Simulation summary

(V_S + F) near the interface of monolayer WS2 with an overlying amorphous HfO2 film, 1.5 Å into the monolayer WS2 from interface 1
functional: TASK
remark: one site in one model; one charge is only metastable; includes a wider rearrangement of the stack; its depth differs with its charge; the same calculation in HSE06 missed its lab check
thermodynamic charge transition level ε(0/-2) relative to the valence band maximum of monolayer WS2: 1.83 eV
thermodynamic charge transition level ε(-2/-3) relative to the valence band maximum of monolayer WS2: 2.09 eV